At the MACE-MPA-0+D3(BJ) (machine-learned potential) level, ordered GaTe0.5S0.5 (P-6m2) (P3m1-ordered, unlike-pair fraction 0%) shows a relative energy vs. the P-3m1 ordering with 0% heteroatomic pairs of 3.081 meV per atom.